Computed values

Calculations on an O atom (in C2F3O2; bonded to C; accepting an H bond from O) of the adsorbed product of the step OH* + CF3COOH → O2CCF3* + H2O on amorphous SiO2 bearing 4.1 OH groups per square nanometer (adsorption density 0.69 nm⁻²) with r2SCAN on r2SCAN+rVV10 geometries (remark: one small patch, and a learned potential made the glass; the surface is metastable, as it has a lower form; the product may have lower forms) yield a ground-state QTAIM charge of O of -1.18 e, a q_Bader(O) with the core hole (hole charge included) of -0.66 e and a number of electrons gained by the adsorbate on core-hole formation from Bader analysis, which overestimates the charge transfer of 0.12.
With r2SCAN on r2SCAN+rVV10 geometries, we obtain for an O atom (bonded to Mo; accepting an H bond from O) of intact adsorbed MoO2Cl2 on amorphous HfO2 bearing 6.7 OH groups per square nanometer (adsorption density 0.84 nm⁻²) (remark: one small patch, and a learned potential made the glass) a ground-state QTAIM charge of O of -0.80 e.